Calculated properties

| compound | symmetry | system | functional | remark | result | expt. |
|---|---|---|---|---|---|---|
| hcp Mg | P63/mmc | +1.5% uniaxial strain along [11-20] | MACE-MPA-0 (machine-learned potential) | - | lowest optical-branch frequency at the BZ center (negative for an imaginary mode) 118.0 cm-1 | - |
| cubic Cu$_{2}$PdSn | F$\bar{4}$3m, No. 216 | - | PET-OMat-S (machine-learned potential) | - | lowest optical-branch frequency at the BZ center (negative for an imaginary mode) 114.2 cm-1 | - |
| ScAlO3 | R3c | - | DFT-LDA | - | lowest optical-branch frequency at the BZ center (negative for an imaginary mode) 244.8 cm-1 | - |
| Si-XII | - | -2% equibiaxial strain in (0001) | spline MEAM (force field) | doubtful: this method may have relaxed the cell to another structure than the given one | lowest optical-branch frequency at the BZ center (negative for an imaginary mode) 267.3 cm-1 | - |
| wurtzite BP | - | at p = 10 GPa | DFT-LDA | - | lowest optical-branch frequency at the BZ center (negative for an imaginary mode) 208.4 cm-1; average high-frequency dielectric constant 9.158 | BP (zincblende, F-43m) at ambient pressure: electronic permittivity = 8.6 |
| cubic Al$_{4}$CaMgO$_{8}$ | F$\bar{4}$3m, No. 216 | - | MACE-MPA-0 (machine-learned potential) | - | lowest optical-branch frequency at the BZ center (negative for an imaginary mode) 221.2 cm-1 | - |
| CdCl2-type Cl$_{2}$Ni | - | -4.5% equibiaxial strain in (0001) | MACE-MPA-0+D3(BJ) (machine-learned potential) | - | lowest optical-branch frequency at the BZ center (negative for an imaginary mode) 155.6 cm-1 | - |
| monoclinic InN$_{6}$Y$_{5}$ | C2/m, No. 12 | - | PET-MAD-S 1.6 (machine-learned potential) | - | lowest optical-branch frequency at the BZ center (negative for an imaginary mode) 100.8 cm-1 | - |
| Li8Se3O | Pm-3m | - | MACE-MPA-0 (machine-learned potential) | - | lowest optical-branch frequency at the BZ center (negative for an imaginary mode) -176.2 cm-1 | - |
| hexagonal MoN$_{6}$V$_{5}$ | P$\bar{6}$m2, No. 187 | - | PET-OMat-S (machine-learned potential) | - | lowest optical-branch frequency at the BZ center (negative for an imaginary mode) 105.4 cm-1 | - |
| tetragonal Al$_{5}$As$_{2}$N$_{3}$ | I$\bar{4}$m2, No. 119 | - | PET-OMat-S (machine-learned potential) | - | lowest optical-branch frequency at the BZ center (negative for an imaginary mode) 78.41 cm-1 | - |
| orthorhombic TaTiW$_{2}$ | Cmm2, No. 35 | - | EAM (force field) | - | lowest optical-branch frequency at the BZ center (negative for an imaginary mode) 62.33 cm-1 | - |
| orthorhombic Ba$_{2}$O$_{9}$SrTi$_{3}$ | Cmmm, No. 65 | - | rigid-ion Morse (force field) | - | lowest optical-branch frequency at the BZ center (negative for an imaginary mode) 91.30 cm-1 | - |
| CaMgZn4As4 | P2/m | -1.2% biaxial strain in the (001) plane | GGA-PBEsol | - | lowest optical-branch frequency at the BZ center (negative for an imaginary mode) 62.59 cm-1 | - |
| hexagonal HfN$_{2}$Nb | P$\bar{6}$m2, No. 187 | - | GGA-PBE | - | lowest optical-branch frequency at the BZ center (negative for an imaginary mode) 131.4 cm-1 | - |
| trigonal Cl$_{2}$INa$_{3}$ | P$\bar{3}$m1, No. 164 | under biaxial strain of +2.4% in the (0001) plane, other dimensions fixed | PET-MAD-S 1.6 (machine-learned potential) | - | lowest optical-branch frequency at the BZ center (negative for an imaginary mode) 61.37 cm-1 | - |
| HgBa2CuO4 | P4/mmm | +3% biaxial strain in the (001) plane, other dimensions held | DFT-LDA | - | lowest optical-branch frequency at the BZ center (negative for an imaginary mode) 51.84 cm-1 | - |
| rhombohedral CoNiP$_{2}$Si$_{2}$ | R3m, No. 160 | - | MACE-MPA-0 (machine-learned potential) | - | lowest optical-branch frequency at the BZ center (negative for an imaginary mode) 74.03 cm-1 | - |
| orthorhombic NbO$_{4}$Os | Cmmm, No. 65 | - | GGA-PBE | - | lowest optical-branch frequency at the BZ center (negative for an imaginary mode) -342.5 cm-1 | - |
| wurtzite MgO | - | sheared by +3.6% between the [1$\bar{1}$00] and [0001] axes | GGA-PBE | - | lowest optical-branch frequency at the BZ center (negative for an imaginary mode) 186.3 cm-1; average high-frequency dielectric constant 2.985; n$_{avg}$ (long-wavelength limit, mean over directions) 1.728 | unstrained MgO (Fm-3m): electronic permittivity = 2.95 (table mostly at 300 K), refractive index = 1.73 (at 589 nm) |
| tetragonal AsNb | I4$_{1}$md, No. 109 | +2.4% equibiaxial strain in (001) | GGA-PBE | - | lowest optical-branch frequency at the BZ center (negative for an imaginary mode) 139.7 cm-1 | - |
| trigonal Nb$_{2}$W | P$\bar{3}$m1, No. 164 | - | DFT-LDA | - | lowest optical-branch frequency at the BZ center (negative for an imaginary mode) 150.4 cm-1 | - |
| MgHgSe2 | P3m1 | - | r2SCAN meta-GGA | - | lowest optical-branch frequency at the BZ center (negative for an imaginary mode) 33.95 cm-1 | - |
| cotunnite-type H$_{2}$Sr | - | -3.6% equibiaxial strain in (001) | GGA-PBE | - | lowest optical-branch frequency at the BZ center (negative for an imaginary mode) 78.23 cm-1; average high-frequency dielectric constant 4.162; n$_{avg}$ (long-wavelength limit, mean over directions) 2.040 | - |
| orthorhombic AgBF$_{4}$ | Cmcm, No. 63 | - | GGA-PBE | - | lowest optical-branch frequency at the BZ center (negative for an imaginary mode) 22.64 cm-1; average high-frequency dielectric constant 2.096; n$_{avg}$ (long-wavelength limit, mean over directions) 1.448 | - |
| cubic AlNi$_{2}$W | Fm$\bar{3}$m, No. 225 | - | PW91 | - | lowest optical-branch frequency at the BZ center (negative for an imaginary mode) 144.4 cm-1 | - |
| cubic BaO$_{3}$Zr | - | +3% equibiaxial strain in (001) | MACE-MPA-0 (machine-learned potential) | - | lowest optical-branch frequency at the BZ center (negative for an imaginary mode) -57.30 cm-1 | - |
| L12 AuPd$_{3}$ | - | - | PET-OMAD-S (machine-learned potential) | - | lowest optical-branch frequency at the BZ center (negative for an imaginary mode) 125.1 cm-1 | - |
| tetragonal ordered Ge$_{0.5}$Sn$_{0.5}$O | P4mm, No. 99 | at p = 2 GPa | PBE+D3(BJ) | - | lowest optical-branch frequency at the BZ center (negative for an imaginary mode) 89.70 cm-1 | - |
| hexagonal CSi | P6$_{3}$/mmc, No. 194 | at p = 8 GPa | rev-vdW-DF2 | - | lowest optical-branch frequency at the BZ center (negative for an imaginary mode) 27.29 cm-1 | - |
| trigonal MoN$_{2}$Zr | P$\bar{3}$m1, No. 164 | - | DFT-LDA | - | lowest optical-branch frequency at the BZ center (negative for an imaginary mode) 182.1 cm-1 | - |
| L10 TiGa | P4/mmm | -2.4% biaxial strain in the (001) plane | r2SCAN meta-GGA | - | lowest optical-branch frequency at the BZ center (negative for an imaginary mode) 207.6 cm-1 | - |